{"compound": "gaseous ZnH(SiH3)", "system": "name: hydrido(silyl)zinc", "method": "binary-encounter-Bethe (BEB) theory on G0W0 levels//ωB97X-D3(BJ)", "remark": "not checked against measurements", "electron-impact TICS at 70 eV [Å²]": 8.24, "electron-impact TICS at 100 eV [Å²]": 7.87, "electron-impact TICS at 200 eV [Å²]": 6.34, "electron-impact TICS at 500 eV [Å²]": 3.96, "electron-impact TICS at 1000 eV [Å²]": 2.52}
{"compound": "moly disilicide", "space_group": "I4/mmm, #139", "system": "decohesion at a (001) layer of palladium atoms substituting for molybdenum, C11b structure, 2.44 Pd per nm² or 1 per 4 primitive cells of the plane, charge-neutral cell, cleaved between atomic planes 1.33 Å apart, Si-terminated on both sides, Pd at the relaxed surface after cleavage", "method": "DFT-r2SCAN", "net Bader charge of palladium [e]": -0.90, "minimum Pd-Si distance [Å]": 2.373, "z(Pd) − z(topmost host atom) [Å]": -1.52}
{"compound": "fluorine interstitial (F_i) in low-density amorphous InGaZnO₄, density 4.75 g/cc", "system": "-1 charge state, F as fluoride coordinated to Zn (1.93 Å) and In (2.25 Å)", "method": "DFT-r2SCAN", "remark": "a learned potential made the glass", "wavenumber of the highest harmonic normal mode of the defect in a frozen host [cm⁻¹]": 410, "Bader charge on that F atom [e]": -0.77}
{"compound": "bulk AlP (F-43m) in which Be substitutes for 6.25% of the Al (N_Be = 1.5×10²¹ cm⁻³)", "system": "neutral dopants on a regular lattice, r2SCAN cell of the dopant-free crystal, SOC off", "method": "TASK on r2SCAN geometries", "remark": "the same calculation in HSE06 missed its lab check", "calculated bandgap shift upon doping, measured between the host-like band edges [eV]": -0.020}